Calculated properties

Formula & Symmetry & Case & Method & Remark & Result & observed \\
\hline
ordered In$_{0.5}$Ga$_{0.5}$S$_{0.5}$Se$_{0.5}$ & #187 & uniaxial ε_[0001] = -3%, ε$_⊥$ = 0 & PBE+D3(BJ) & - & energy relative to the unstrained cell 3.443 meV/atom; uniaxial stress, positive in tension -1.474 GPa & - \\
beta-Si3N4 & P63/m & +1.5% biaxial strain in the (0001) plane, other dimensions held & PBE+D3 & - & energy relative to the unstrained cell 8.448 meV/atom; mean in-plane stress, positive in tension 8.321 GPa & - \\
ordered Ta$_{0.5}$Nb$_{1.5}$CN & #12 & (100)-plane biaxial strain: +4.5%, cell clamped out of plane & PBE & - & mean distance to the nearest neighbour 2.253 Å; shortest distance from Nb to its first shell of neighbours 2.236 Å; longest distance from Nb to its first shell of neighbours 2.367 Å & - \\
Pd$_3$Co$_3$Sn$_2$ & #166 & - & PBE & - & net magnetic moment 0.55 μB per atom & - \\
Y$_3$InGa$_3$AlN$_8$ & #6 & - & PBE & - & hole mass (harmonic mean over directions) 2.184 m_e & - \\
rock-salt NaBr & #225 & - & r2SCAN+D3(BJ)-ATM & - & static dielectric constant 5.8 & static permittivity 5.99 (bulk) \\
BiMn2SbO6 & Cm & - & PET-OMat-S (machine-learned potential) & - & volume 13.5 Å³ per atom & - \\
TiHfCN & P4/mmm & - & optB88-vdW & - & density of states within about 0.2 eV of the Fermi level 0.290 states/eV per atom; mean Fermi velocity 6.698 10⁵ m/s & - \\
AlGa$_2$Sb$_3$ & #156 & - & MACE-MPA-0 (machine-learned potential) & - & volume 29.8 Å³ per atom & - \\
Cu$_3$Al$_3$VO$_8$ & #166 & - & PBE+U & - & volume 10.0 Å³ per atom & - \\
ordered In$_{0.5}$Ga$_{0.5}$P$_{0.5}$As$_{0.5}$ & #160 & under biaxial strain of -2.4% in the (0001) plane & PBE & doubtful: the gap is so narrow that the bands may be crossed or inverted & theoretical band gap 0.10 eV & - \\
antifluorite Li$_2$Te & - & +2.25% uniaxial strain parallel to [001] & PBEsol+D3(BJ) & without LO-TO splitting & highest zone-center phonon frequency 354 cm⁻¹ & - \\